crystal & symmetry & case & functional & result \\
\hline
vacancy-ordered double perovskite Rb2WCl6 & Fm-3m & - & LDA & near-Fermi-level density of states (DOS, window half-width ≈ 0.2 eV) 0.988 states/eV per atom \\
η-Sn$_4$Au & No. 68 & - & PBEsol & near-Fermi-level density of states (DOS, window half-width ≈ 0.2 eV) 0.443 states/eV per atom \\
AuBa$_4$ & No. 221 & - & r2SCAN+D3(BJ)-ATM & near-Fermi-level density of states (DOS, window half-width ≈ 0.2 eV) 0.810 states/eV per atom \\
δ-tungsten mononitride & - & +1.8% shear deformation between [1-100] and [11-20] & r²SCAN & near-Fermi-level density of states (DOS, window half-width ≈ 0.2 eV) 0.494 states/eV per atom; ⟨v$_F$⟩ 7.362 10⁵ m/s; E$_{strained}$ − E$_{unstrained}$ 2.623 meV atom⁻¹; shear stress component 4.574 GPa \\